First-principles data

Compound  Space group  System  Theory  Remark  Result
Ta2SSe3  R3m  +1.5% biaxial strain in the (0001) plane  DFT (LDA)  doubtful  electronic DOS in a window of about ±0.4 eV centered on the Fermi energy 0.623 states/eV per atom
WS2 (tungsten disulphide)  Pa-3  at 3 GPa  vdW-DF  -  electronic DOS in a window of about ±0.4 eV centered on the Fermi energy 1.080 states/eV per atom; enthalpy with the R3m phase taken as zero 609.4 meV/atom
TaW3O8 (tantalum tungsten oxide)  Pmmm  -0.75% biaxial strain in the (100) plane  DFT (PBE)  -  electronic DOS in a window of about ±0.4 eV centered on the Fermi energy 0.401 states/eV per atom; ΔE vs. the undeformed cell 2.585 meV/atom; average in-plane normal stress (+ tensile, − compressive) -4.417 GPa
TaVNbCN2  Amm2  +3% biaxial strain in the (010) plane  DFT (LDA)  -  electronic DOS in a window of about ±0.4 eV centered on the Fermi energy 0.307 states/eV per atom
TiHf2NbO8 (titanium hafnium niobium oxide)  P2  -0.75% uniaxial strain along [010]  vdW-DF-cx  doubtful: the average over energy may be far from the value at the Fermi level itself, and can even change the other way  electronic DOS in a window of about ±0.4 eV centered on the Fermi energy 0.332 states/eV per atom; spin polarization P close to the Fermi level 50.23 %
VCoSi (vanadium cobalt silicide)  Pnma  +1% biaxial strain in the (001) plane  DFT (PBEsol)  -  electronic DOS in a window of about ±0.4 eV centered on the Fermi energy 0.810 states/eV per atom
Li7Sn2 intermetallic  Cmmm  +0.5% uniaxial strain along [010]  r2SCAN+rVV10  -  electronic DOS in a window of about ±0.4 eV centered on the Fermi energy 0.145 states/eV per atom; ΔE vs. the undeformed cell 0.065 meV/atom; uniaxial stress (+ tensile, − compressive) 0.282 GPa
NbVO4  Pmn21  +0.75% uniaxial strain along [010]  DFT (PBEsol)  -  electronic DOS in a window of about ±0.4 eV centered on the Fermi energy 0.443 states/eV per atom; spin polarization P close to the Fermi level 64.89 %; maximum site-projected spin moment 1.597 μ_B; ΔE vs. the undeformed cell 0.234 meV/atom; uniaxial stress (+ tensile, − compressive) 0.942 GPa
FeCl2 (iron(II) chloride)  C2/m  -  DFT (PBEsol)  not the ground state; doubtful  electronic DOS in a window of about ±0.4 eV centered on the Fermi energy 1.009 states/eV per atom
Ti5MoN6 (titanium molybdenum nitride)  C2/m  -3.6% uniaxial strain along [001]  SCAN  -  electronic DOS in a window of about ±0.4 eV centered on the Fermi energy 0.417 states/eV per atom
NbMo3Te8 (niobium molybdenum telluride)  P-6m2  -  DFT (LDA)  -  electronic DOS in a window of about ±0.4 eV centered on the Fermi energy 0.281 states/eV per atom
Sb (elemental antimony)  Pm-3m  started as Pm-3m  DFT (PBE)  doubtful  electronic DOS in a window of about ±0.4 eV centered on the Fermi energy 0.491 states/eV per atom